First-principles data

[r²SCAN+rVV10] Sn-doped anatase TiO2 (6 Sn replacing Ti per 8 f.u.), single SQS, zero stress, space group C2/m (remark: not checked against measurements): average Ti–ligand bond length = 1.969 Å, minimum first-shell bond length R_min of Ti = 1.931 Å, CN_eff(Ti) = 6, maximum displacement of titanium atoms from their ideal sites = 0.07 Å, average Sn–ligand bond length = 2.052 Å, minimum first-shell bond length R_min of Sn = 2.015 Å
[r²SCAN+rVV10] anatase TiO2 co-doped with 1 Lu on Ti and 1 F on O sites per 8 formula units, lowest arrangement found, stress-free, space group Cmm2 (remark: not checked against measurements): average Ti–ligand bond length = 1.937 Å, minimum first-shell bond length R_min of Ti = 1.859 Å, CN_eff(Ti) = 5.8, maximum displacement of titanium atoms from their ideal sites = 0.26 Å, average Lu–ligand bond length = 2.161 Å, minimum first-shell bond length R_min of Lu = 2.080 Å